{"formula": "MgNiP (magnesium nickel phosphide)", "sg": "P6_3/mmc", "case": "Se_P, 1-in-8 replacement", "xc": "rVV10", "DOS within ~0.4 eV of E_F [states/eV per atom]": 0.453}
{"formula": "intermetallic Pt5PdCo4Ni2", "sg": "Imm2", "xc": "PBEsol", "DOS within ~0.4 eV of E_F [states/eV per atom]": 1.262, "spin polarisation in the vicinity of the Fermi level [%]": -47.95, "highest spin moment of any atom [μB]": 1.916}
{"formula": "YCr6Ge6 (yttrium chromium germanide)", "sg": "P6/mmm", "xc": "PBEsol", "DOS within ~0.4 eV of E_F [states/eV per atom]": 0.805}
{"formula": "Ti4AuGaC2", "sg": "P-6m2", "case": "Ge substituting for Ga, 1 in 4", "xc": "HISS", "DOS within ~0.4 eV of E_F [states/eV per atom]": 0.387}
{"formula": "intermetallic La4Ni3Pb4", "sg": "R3", "case": "Ni_Pb[0] (7-fold site), simulation box of 33 atoms", "xc": "LDA", "DOS within ~0.4 eV of E_F [states/eV per atom]": 0.778}
{"formula": "intermetallic Fe2Co5Ni", "sg": "I4/mmm", "case": "Va_Ni[0], simulation box of 32 atoms", "xc": "r2SCAN", "remark": "doubtful: two programs disagree under PBEsol", "DOS within ~0.4 eV of E_F [states/eV per atom]": 0.727, "spin polarisation in the vicinity of the Fermi level [%]": -64.74}
{"formula": "MnN", "sg": "I4/mmm", "case": "As substituting for Mn, 1 in 16", "xc": "MS-B86bl", "DOS within ~0.4 eV of E_F [states/eV per atom]": 0.358, "spin polarisation in the vicinity of the Fermi level [%]": 0.90, "M_tot per cell [μB]": 3.089, "highest spin moment of any atom [μB]": 3.418}
{"formula": "Mo2Hf2C3Si", "sg": "P3m1", "case": "Fe_Mo (site 3 of 4), x_Fe = 25%", "xc": "r2SCAN", "DOS within ~0.4 eV of E_F [states/eV per atom]": 0.379}